First-principles data

At the PBEsol level, the band of the bend of CH bonded to two C and Mg (mixed with the C-C stretch of CH bonded to two C and Mg; the 2nd highest in wavenumber of 4 such; 2 modes per cell) at the reacting site after the step O-SiMe3* + MgCp2 → O-Mg(C5H5)* + Si(C5H5)Me3 (earlier: SiMe3(NMe2) binds at O-H and loses NMe2 as HNMe2) on α-cristobalite SiO2(101) with a single-silanol density of 4.9 nm⁻² (A_cell = 1.6 nm²) (remark: not checked against measurements; the product may have lower forms; rough, from few k-points) shows an infrared band strength per cell, summed over the two in-plane axes of 31 km/mol.